{"formula": "nickel metaphosphate", "sg": "C2/c", "case": "(001) face, a half layer of O termination above a half layer of Ni, P, O, a half layer of O and O, from the bulk band edges", "xc": "r²SCAN+U", "ionization potential (IP) [eV]": 9.08}
{"formula": "Sr₉Cu₂Zn₄O₁₄", "sg": "C2/m", "case": "zinc-on-strontium antisite, Wyckoff position 4i (0.19, 0, 0.73), at the chemical potential limit that most favours the defect", "xc": "r²SCAN with HSE06 band edges", "defect formation energy at mid-gap [eV]": 1.19}